ωB97M-V//ωB97X-D3(BJ) run on gaseous CH2P(O)(OH)2 (remark: not checked against measurements) finished: adiabatic IE with rearrangement upon ionization = 8.13 eV